r2SCAN+U predicts that LuCuCo2O4 (P-3m1) has a magnetization M of 0.00 μB/atom.
r2SCAN+U+rVV10 predicts that AsInMnO₅ (Pnma) has a volumetric mass density of 5.11 g/cm³ and a formation energy with respect to competing phases of 27 meV atom⁻¹.